First-principles data

HSE06 run on cubic K4CaU3O12 (space group #229) finished: theoretical band gap with SOC = 3.26 eV
r2SCAN run on monoclinic Ti11Co4Pt9 (space group #10) finished: theoretical band gap with SOC = 0.00 eV
r2SCAN run on In4GaSn (space group C2/m) finished: theoretical band gap with SOC = 0.00 eV
r2SCAN run on Hf4ZrZn (space group P4/mmm) finished: theoretical band gap with SOC = 0.00 eV
r2SCAN run on tetragonal Ca2Au2Pb (space group #127) finished: theoretical band gap with SOC = 0.00 eV
r2SCAN run on monoclinic NiIr (space group #8) finished: theoretical band gap with SOC = 0.00 eV
HSE06 run on monoclinic copper(I) telluride (space group #12) finished: theoretical band gap with SOC = 0.00 eV; vs experimental value: Cu2Te (phase not stated): optical gap 1.08 eV
r2SCAN run on tetragonal TaPd6Au (space group #123) finished: theoretical band gap with SOC = 0.00 eV
r2SCAN run on tetragonal La6AgAu (space group #139) finished: theoretical band gap with SOC = 0.00 eV
HSE06 run on monoclinic BaSbAs2 (space group #12) finished: theoretical band gap with SOC = 0.00 eV
r2SCAN run on orthorhombic ZrTa2Ru2 (space group #63) finished: theoretical band gap with SOC = 0.00 eV
HSE06 run on Na4PdU3N8 (space group C2/m) finished: theoretical band gap with SOC = 1.83 eV
HSE06 run on ilmenite-type silver bismuthate finished: theoretical band gap with SOC = 0.00 eV; vs experimental value: optical gap 0.8 eV (diffuse reflectance)
r2SCAN+rVV10 run on tetragonal Ba2MnPd3Sb4 (space group #115) finished: theoretical band gap with SOC = 0.00 eV
r2SCAN+rVV10 run on RhTe2S6 (space group C2/m) finished: theoretical band gap with SOC = 0.00 eV
r2SCAN run on orthorhombic Pd3Bi2Sb (space group #63) finished: theoretical band gap with SOC = 0.00 eV